DFT results

1. GaHfSbO6 (P312): r2SCAN+rVV10 density 7.72 g/cm³, energy above competing phases 35 meV/atom, cohesive energy 5.79 eV/atom